First-principles data

With rev-vdW-DF2, we obtain for CdMg2O6Sn3 (Cm, no. 8) a me* of 0.30 m_e.